DFT results

We ran r2SCAN on Ni3S2 (Cmcm) and found that its formation energy from the elements is -0.3 eV per atom. As measured, Ni3S2 (R32) has a formation enthalpy of -216 kJ/mol (298 K). When CoCl2·H2O (Pna21) is calculated with r²SCAN+U+rVV10, the formation energy from the elements is -1.1 eV per atom. When CoCl2(H2O)1 (phase not stated) is measured, the formation enthalpy is -147 kcal/mol, or -1.06 eV/atom (298.15 K). We ran r2SCAN on BaBiO(AsO4) (P-1, No. 2) and found that its formation energy from the elements is -2.0 eV per atom. When SrMn3(PO4)3 (Imma, No. 74) is calculated with r²SCAN+U, the formation energy from the elements is -2.6 eV per atom. We ran r2SCAN on the ytterbium boride YbB4 (P4/mbm, No. 127) and found that its formation energy from the elements is -0.6 eV per atom. We ran r²SCAN+rVV10 on Tl2C2O4 (P21/c, No. 14) and found that its formation energy from the elements is -1.2 eV per atom. When the sodium zirconium titanium fluoride NaZr2TiF11 (C2/m, No. 12) is calculated with r²SCAN+U, the formation energy from the elements is -3.8 eV per atom. We ran r2SCAN on ZnSeO4 (Cmcm, No. 63) and found that its formation energy from the elements is -1.0 eV per atom. As measured, ZnSeO4 (phase not stated) has a formation enthalpy of -674 kJ/mol. When Tl2HgSnSe4 (I-42m) is calculated with r²SCAN+rVV10, the formation energy from the elements is -0.4 eV per atom. When the strontium iron fluoride SrFeF6 (R-3m, No. 166) is calculated with r²SCAN+U, the formation energy from the elements is -2.9 eV per atom. When Ho2SiO4S (Pbcm, No. 57) is calculated with r2SCAN, the formation energy from the elements is -3.4 eV per atom. When layered perovskite Li2SrTa2O7 (I4/mmm, No. 139) is calculated with r2SCAN, the formation energy from the elements is -3.0 eV per atom. We ran r2SCAN on Ba3SrMg4F16 (Cm) and found that its formation energy from the elements is -4.0 eV per atom. When MnP2O7 (P-1) is calculated with r²SCAN+U, the formation energy from the elements is -2.2 eV per atom. When LiGeNbO5 (Pnma, No. 62) is calculated with r2SCAN, the formation energy from the elements is -2.4 eV per atom. When NaLiSe (Pnma) is calculated with r2SCAN, the formation energy from the elements is -1.4 eV per atom. We ran r²SCAN+rVV10 on Sn3Se2S2 (C2/m) and found that its formation energy from the elements is -0.5 eV per atom. When EuCuSF (P4/nmm) is calculated with r2SCAN, the formation energy from the elements is -2.3 eV per atom. We ran r2SCAN on BaBe2Si2O7 (Pmn21) and found that its formation energy from the elements is -3.2 eV per atom. We ran r2SCAN on the strontium zinc oxide SrZn2O3 (Immm, No. 71) and found that its formation energy from the elements is -2.1 eV per atom. When Ta2Co intermetallic (I4/mcm, No. 140) is calculated with r2SCAN, the formation energy from the elements is -0.2 eV per atom. We ran r2SCAN on Ag2VO2(AsO4) (P-1, No. 2) and found that its formation energy from the elements is -1.4 eV per atom. We ran r2SCAN on Ba3Dy4O9 (R32) and found that its formation energy from the elements is -3.5 eV per atom. We ran r2SCAN on barite-type BaBeF4 and found that its formation energy from the elements is -3.9 eV per atom. We ran r²SCAN+U on MnAl2TeO8 (Cmmm, No. 65) and found that its formation energy from the elements is -2.3 eV per atom. We ran r²SCAN+rVV10 on beta-NpBr3 and found that its formation energy from the elements is -1.9 eV per atom. Measurements on NpBr3 (phase not stated) find a formation enthalpy of -174 kcal/mol (298 K). When the scandium ruthenium phosphide Sc2Ru12P7 (P-6, No. 174) is calculated with r2SCAN, the formation energy from the elements is -0.8 eV per atom. When RhSF (P3m1, No. 156) is calculated with r²SCAN+rVV10, the formation energy from the elements is -1.2 eV per atom. When the vanadium oxide V2O3 (Iba2, No. 45) is calculated with r²SCAN+U, the formation energy from the elements is -2.5 eV per atom. Measurements on V2O3 (R-3c) find a formation enthalpy of -290 kcal/mol (298 K). We ran r²SCAN+U on the manganese scandium indium fluoride MnScInF6 (P312, No. 149) and found that its formation energy from the elements is -3.2 eV per atom. When Ag2HgSnSe3S (Cm, No. 8) is calculated with r²SCAN+rVV10, the formation energy from the elements is -0.3 eV per atom. We ran r²SCAN+rVV10 on V2O5 (Pnma) and found that its formation energy from the elements is -2.5 eV per atom. Measurements on V2O5 (orthorhombic, Pmmn) find a formation enthalpy of -1551 kJ/mol (298 K).